formula; system; method; remark; ΔEf (charge -1) [eV]
H_O in a-InAlO (In:Al = 2:1); site mean, EF set to the CBM, μ values = ½E(O₂) and ½E(H₂); DFT (r2SCAN); "a learned potential made the glass; not checked against measurements; some of its traps are shallow in r2SCAN, and may ionise in a larger cell; at some sites another trap is over 1 eV lower"; 4.90